First-principles data

| crystal | system | method | In–Se nearest-neighbour bond length for charge 0 [Å] | magnitude of the In displacement from its lattice site for defect charge 0 [Å] | In–Se nearest-neighbour bond length for charge -1 [Å] | magnitude of the In displacement from its lattice site for defect charge -1 [Å] | In–Se nearest-neighbour bond length for charge -2 [Å] | magnitude of the In displacement from its lattice site for defect charge -2 [Å] |
|---|---|---|---|---|---|---|---|---|
| 2H-WSe2 | In substituting for W | DD-RSH-CAM | 2.66 | 0.10 | 2.65 | 0.07 | 2.63 | 0.10 |